Calculated properties

N interstitial in a stack of amorphous HfO₂ between two TiN(001) electrodes with 5.2 more O per nm², 1.2 Å from the electrode's outer plane at interface 1, 8.6×10¹³ per cm² by DFT-PBEsol (remark: one site in one model; includes another atom's leaving its site) -> number of electrons donated to the metal gate by the defect, Bader partitioning -1.22, net atomic charge of N from Bader analysis -0.87 e